DFT results

r2SCAN run on BaPt3Ge2 [No. 12] finished: per-atom electron population of the occupied Ba(5p) states = 5.9, barycentre of the filled part of the Ba 5p band referenced to the Fermi energy = -13.07 eV, per-atom electron population of the occupied Pt(5d) states = 9.1, barycentre of the filled part of the Pt 5d band referenced to the Fermi energy = -3.41 eV, per-atom electron population of the occupied Ge(4s) states = 1.6, barycentre of the filled part of the Ge 4s band referenced to the Fermi energy = -8.95 eV
r2SCAN run on Cu3Zn2Si [P63/mmc] finished: volume-specific absorption cross-section σ_abs/V of a small sphere in H₂O (400–700 nm) = 10 μm²/μm³, volume-specific absorption cross-section σ_abs/V of a small sphere in H₂O (700–1350 nm) = 4.0 μm²/μm³
HSE06 run on ordered Cs0.25Rb0.75Cl [No. 221] finished: calculated band gap E_g = 6.1 eV
r2SCAN run on La2Pt3CuSi4 [No. 115] finished: elastic stiffness C11 = 240 GPa, elastic stiffness C12 = 74.1 GPa, elastic stiffness C13 = 112 GPa, elastic stiffness C33 = 218 GPa, elastic stiffness C44 = 79.1 GPa, elastic stiffness C66 = 44.3 GPa
r2SCAN run on Mg6Cu16Si7-type Ta6Ni16Ge7 finished: R(450 nm) = 53 %, R(550 nm) = 53 %, R(633 nm) = 59 %, R(650 nm) = 59 %
r2SCAN run on Ca2CeThN4 [P2/m] finished: energy offset between the first and second valence bands = 0.01 eV
r2SCAN run on ScZr11 [No. 191] finished: width of the hyperbolic region = 0.00 eV, absorptive part ε_2 of the interband dielectric function averaged from 800 to 2500 nm = 54
r2SCAN run on Sr2Pt3Ga4Sn [No. 115] finished: unscreened Drude plasma energy = 4.76 eV, lowest principal unscreened plasma frequency = 2.68 eV, position of the lowest plasmon resonance = 13.10 eV, LSPR quality factor −ε′/ε″ (λ = 633 nm) = 0.37, α_s (opaque sample) = 36 %, visible light transmission (VLT) through a 10 nm film = 27 %
r2SCAN run on Ca2Ag2Al [C2/m] finished: average net Bader charge per Ca atom = 1.36 e, average net Bader charge per Ag atom = -1.62 e, average net Bader charge per Al atom = 0.52 e
r2SCAN run on Gd2Mo4O15 [No. 2] finished: average QTAIM atomic volume of Gd = 14.3 Å^3, average QTAIM atomic volume of Mo = 10.5 Å^3, average QTAIM atomic volume of O = 16.1 Å^3
r2SCAN run on SrCa2Cu2Ge2 [No. 166] finished: unscreened Drude plasma energy = 2.11 eV, lowest principal unscreened plasma frequency = 1.77 eV, position of the lowest plasmon resonance = 12.38 eV, α_s (opaque sample) = 58 %, visible light transmission (VLT) through a 10 nm film = 18 %, width of the hyperbolic region = 0.00 eV
r2SCAN+rVV10 shifted to the HSE06 gap run on RbKPtS2 [No. 44] finished: refractive index for 589 nm light polarised parallel to the a-axis = 2.73, n_b(589 nm) = 2.35, index of refraction along c at a wavelength of 589 nm = 2.03
r2SCAN run on Ag6InGa5 [No. 12] finished: DOS at E_F = 0.31 per eV per atom
r2SCAN+U run on Co2VO3(PO4) [No. 8] finished: m_e* (DOS) = 7.9 m₀, effective density of states in the conduction band at 300 K = 5.5e+20 cm⁻³, energy distance to the next-lowest conduction band with the same spin orientation = 0.16 eV, energy offset to the CBM of the other spin channel = 0.08 eV, hole effective mass = 7.7 m₀, density of states effective mass of holes = 6.9 m₀
r2SCAN run on VFe14Ga [No. 65] finished: per-atom electron population of the occupied V(3d) states = 3.9, barycentre of the filled part of the V 3d band referenced to the Fermi energy = -2.59 eV, per-atom electron population of the occupied Fe(3d) states = 6.8, barycentre of the filled part of the Fe 3d band referenced to the Fermi energy = -2.46 eV, per-atom electron population of the occupied Ga(4s) states = 1.3, barycentre of the filled part of the Ga 4s band referenced to the Fermi energy = -7.85 eV
r2SCAN+rVV10 run on ordered BaSe1.5S0.5 [No. 1] finished: m_e* (DOS) = 2.7 m₀, effective density of states in the conduction band at 300 K = 1.1e+20 cm⁻³, spacing of the two lowest CBs = 0.21 eV, hole effective mass = 1.5 m₀, density of states effective mass of holes = 2.2 m₀, effective density of states in the valence band at 300 K = 8.2e+19 cm⁻³
r2SCAN run on Ti3Ir4Al8 [Fm-3m] finished: nearest-neighbour Ir–Al distance = 2.48 angstrom, nearest-neighbour Ti–Ir distance = 2.54 angstrom
r2SCAN+U+rVV10 run on Rb2NaCrI6 [No. 12] finished: maximum sphere-projected spin moment = 3.22 μ_B
r2SCAN run on V4Cr3Pt [No. 123] finished: net magnetic moment μ = 0.0 Bohr magnetons per atom
r2SCAN+rVV10 run on BaCdCl4 [P4/nbm] finished: m_e* (DOS) = 0.54 m₀, effective density of states in the conduction band at 300 K = 9.9e+18 cm⁻³, spacing of the two lowest CBs = 1.09 eV, hole effective mass = 7.1 m₀, density of states effective mass of holes = 20 m₀, effective density of states in the valence band at 300 K = 2.3e+21 cm⁻³
r2SCAN run on CaMg2Se3 [No. 71] finished: E above hull = 38 meV/atom, energy of cohesion = 3.90 eV atom⁻¹, mass per unit volume = 4.02 g/cm^3
r2SCAN+U run on Co3Sb4O6F6 [No. 146] finished: per-atom electron population of the occupied O(2p) states = 5.1, O 2p-band center vs. VBM (occupied states) = -3.57 eV, per-atom electron population of the occupied F(2p) states = 5.7, F 2p-band center vs. VBM (occupied states) = -3.60 eV
r2SCAN+rVV10 run on Cs5NpS6 [C2/m] finished: calculated band gap E_g = 0.6 eV
r2SCAN run on ordered Mg1.5Zn0.5Rh [No. 65] finished: Rh 4d projected DOS at the Fermi level (states/eV per Rh atom) = 0.74, Zn 3d projected DOS at the Fermi level (states/eV per Zn atom) = 0.013